[TM] Co3NiSe4S4 (space group C2/m): density of states within about 0.4 eV of the Fermi level = 0.564 states/eV per atom
[HISS] Y3Te2Se(110) slab (space group I4/mmm, No. 139), film 11.8 angstroms in thickness (remark: doubtful: it includes the strain energy of another functional's geometry): surface energy = 0.36 J/m²
[DFT-r2SCAN] CaPt2GeSi (space group P4/nmm, No. 129), neutral native platinum interstitial, 30-atom host supercell: density of states within about 0.4 eV of the Fermi level = 0.371 states/eV per atom
[DFT-PBEsol] Pt3Se4Te2, neutral vacant selenium site (site 1 of 4) in a sheet, 27-atom host supercell (remark: doubtful): work function = 4.75 eV
[DFT-HSE06] Ti2IrGe2 (space group C2/m, No. 12), arsenic-for-germanium substitution (4-fold site), 1/12 substitution: density of states within about 0.4 eV of the Fermi level = 0.411 states/eV per atom
[BEEF-vdW] Co3Pt5(110) slab (space group P4/mmm, No. 123), film 3.8 angstroms in thickness: work function = 5.52 eV
[DFT-PBEsol] LaTi2Rh2(100) slab (space group I4/mmm, No. 139), film 6.4 angstroms in thickness: surface energy = 1.79 J/m²
[DFT-HSE06] Cd2Mn3O8(110) slab (space group C2/m, No. 12), film 15.1 angstroms in thickness (remark: not the ground state): mean distance to the nearest neighbour = 1.895 Å, distance between the film's outermost nuclei = 13.97 Å, shortest distance between two atoms = 1.685 Å
[DD-PBE0] SrCaY4S8 (space group R3m), neutral S vacancy (next to 1 Ca, 1 Sr and 2 Y), 28-atom cell: calculated widest gap near the Fermi level = 2.388 eV, calculated gap between filled and empty levels = 1.308 eV
[LDA+U+SOC] GdCd2 (space group P6/mmm, No. 191): density of states within about 0.2 eV of the Fermi level = 0.709 states/eV per atom, largest spin moment on one atom = 7.002 μB, largest orbital moment on one atom, in size = 0.004 μB
[r²SCAN+rVV10] Ca2MnI6, cobalt-for-manganese substitution in a sheet, 1/4 substitution: net spin moment of the cell = 18 μB, largest spin moment on one atom = 4.655 μB
[r²SCAN+SOC] PtNiCu2Al6 (space group P3m1, No. 156), neutral vacant copper site (next to 8 Al and 3 Pt), 30-atom host supercell: density of states within about 0.4 eV of the Fermi level = 0.197 states/eV per atom
[MACE-MPA-0 (machine-learned potential)] TaWGe (space group P31m, No. 157), titanium-for-tantalum substitution, 1/9 substitution: substitution energy = -0.62 eV
[DFT-PBEsol] Y2Pd2Cu3(100) slab (space group C2/m, No. 12), film 13.3 angstroms in thickness: surface energy = 1.39 J/m²
[DFT-HSE06] In3Te(110) slab (space group Pnma, No. 62), film 8.8 angstroms in thickness (remark: doubtful: it includes the strain energy of another functional's geometry): surface energy = 0.23 J/m²
[DFT-HSE06] Nb8MoRh7 (space group I4mm, No. 107), pair in the middle configuration (remark: doubtful: it includes the strain energy of another functional's geometry): interaction energy of the pair (negative for attraction) = -0.302 eV
[PET-OMat-S+D3(BJ) (machine-learned potential)] InGaS2Se (space group Cm, No. 8): bulk modulus = 32 GPa
[r²SCAN+rVV10] Si4CGe3(11-20) slab (space group P3m1, No. 156), film 3.7 angstroms in thickness (remark: doubtful: it includes the strain energy of another functional's geometry): surface energy = 0.73 J/m²
[r²SCAN+SOC] YAu2Ga2 (space group I4/mmm), (100) surface, 6.0 Å film: density of states within about 0.2 eV of the Fermi level = 0.598 states/eV per atom
[r²SCAN+D3(BJ)-ATM+SOC] MgZn6Ga2 (space group Immm, No. 71), neutral native gallium interstitial, 27-atom supercell, referenced to the pure elements (remark: doubtful: it includes the strain energy of another functional's geometry): formation energy = 0.12 eV
[DFT-r2SCAN] Ti2CrCo (space group Fm-3m, No. 225) (remark: doubtful): volume = 14.0 Å³ per atom
[DFT-HSE06] La3CoAl3Si2(10-10) slab (space group P-62m, No. 189), film 12.2 angstroms in thickness: work function = 2.67 eV
[DFT-r2SCAN] Hf10VSnSb4 (space group C2), P substituting for Sb, 1 in 8: density of states within about 0.4 eV of the Fermi level = 0.721 states/eV per atom
[SCAN+rVV10] Ca3Mg2Al7, (100)-oriented slab, slab thickness of about 14 Å, surface indexed in the ordered cell (remark: doubtful: a label or description may not fit the structure that was computed): work function = 3.45 eV
[DFT-r2SCAN] silver tetrachloroaurate (AgAuCl4), neutral chlorine on the gold site in a sheet, 36-atom supercell, referenced to the pure elements: formation energy = 2.70 eV
[LDA+U] nickel aluminate (NiAl2O4) (space group I4_1/amd, No. 141), beryllium-for-nickel substitution, 1/4 substitution: density of states within about 0.4 eV of the Fermi level = 0.166 states/eV per atom, spin polarisation near the Fermi level = -100 %, net spin moment of the cell = 6 μB, largest spin moment on one atom = 1.744 μB
[DFT-PBEsol] Y2FeIrGa4 (space group Amm2) (remark: not the ground state): volume = 17.4 Å³ per atom
[DFT-PBEsol] tetragonal SnTiO3 (space group P4mm): volume = 12.9 Å³ per atom
[vdW-DF-cx] ordered Ca3Ga0.5Al0.5(100) slab (space group I4/mmm, No. 139), film 7.9 angstroms in thickness: calculated band gap = 0.00 eV
[DFT-HSE06] Rh7Co2 (space group P-31m) (remark: not the ground state): density of states within about 0.2 eV of the Fermi level = 0.697 states/eV per atom, spin polarisation near the Fermi level = -16.40 %, largest spin moment on one atom = 2.421 μB
[DFT-PBEsol] SrPtZn (space group P-6m2): lowest optical phonon at the zone centre (negative if imaginary) = 88.44 cm⁻¹
[DFT-r2SCAN] Y2PTe(11-20) slab (space group P6_3/mmc, No. 194), film 6.1 angstroms in thickness: density of states within about 0.2 eV of the Fermi level = 0.573 states/eV per atom